Simulation summary

- Ru (P63/mmc), solute W on the (0001) surface, unreconstructed, with the A step (close-packed, with a square microfacet), on the vicinal (01-19) surface with terraces 10.5 Å wide on average, between A and B steps in turn, one W per 8.1 Å of step, with W in place of a step-edge Ru atom: DFT (PBEsol) vertical distance above the unrelaxed step edge -0.17 Å, lateral offset from the unrelaxed step edge toward the lower terrace -0.01 Å, minimum W-Ru distance 2.50 Å
- Al (Fm-3m), atomic O adsorbate on the (111)-oriented surface, stepped (332) slab, no reconstruction, step type: B (close-packed, triangular microfacet), terrace width: 13.1 Å, coverage: 1 O per 8.5 Å of step, site: fcc hollow at step, O–Al bonds: 2 terrace + 1 step foot: DFT (PBEsol) vertical distance above the unrelaxed step edge -1.51 Å, lateral offset from the unrelaxed step edge toward the lower terrace 2.61 Å, minimum O-Al distance 1.83 Å
- NiAl (Pm-3m), atomic O adsorbate on the (110)-oriented surface, unreconstructed, with the step along [1-11], on the vicinal (5 4 -1) surface with terraces 10.5 Å wide, one O per 9.9 Å of step, with O at the step, bonded to 1 Al of the terrace, 1 Al of the step's foot and 1 Ni of the terrace: DFT (PBEsol) vertical distance above the unrelaxed step edge -0.90 Å, lateral offset from the unrelaxed step edge toward the lower terrace 2.88 Å, minimum O-Al distance 1.79 Å